Calculated properties

wurtzite AlN (P63mc), C on N's site, charge +1, spin 1, about C1 symmetry, nucleus: Al with 3 N at 1.84 to 1.87 Å and 1 C at 2.06 Å, 2.06 Å from the atom with the most spin; r2SCAN on HSE06 geometries (remark: the isotropic part lacks core polarization); ²⁷Al isotropic hyperfine coupling constant -7.12 MHz; ²⁷Al anisotropic hyperfine constant b (A∥ = a + 2b) 6.60 MHz
theta-Al2O3, H interstitial (H_i), charge 0, spin 1/2, about Cs symmetry, nucleus: Al with 6 O at 1.83 to 2.01 Å, 4.29 Å from the atom with the most spin; DD-PBE0 on HSE06 geometries (remark: this charge is never the stable one; the isotropic part lacks core polarization); ²⁷Al isotropic hyperfine coupling constant 17.3 MHz; ²⁷Al anisotropic hyperfine constant b (A∥ = a + 2b) 1.40 MHz